crystal  symmetry  case  theory  remark  result
Sr14Nb6O29  P1, No. 1  element: O, site: O10  the Bethe-Salpeter equation for an X-ray absorption spectrum (on r2SCAN's bands)  at one of O's 29 sites  BSE absorption cross-section at the first O K-edge peak 1.12 Mb
Y3GeN2  P63/mmc  -  r2SCAN+D4  -  average volume per atom 17.5 A^3/atom
NaInW2O8  P2/c  -  r²SCAN  -  computed band-gap energy 3.71 eV
delta-AuSn  P63/mmc  wavelength: 1550, thickness: 10  r²SCAN  -  b* color value (+ yellow, − blue) 4; C* 5; solar absorption efficiency of a flat surface 23 %; visible light transmittance of a film 10 nm thick 16 %; width of the photon-energy interval showing hyperbolic behaviour 0.00 eV; 1550 nm reflectivity contrast between light polarizations 0 points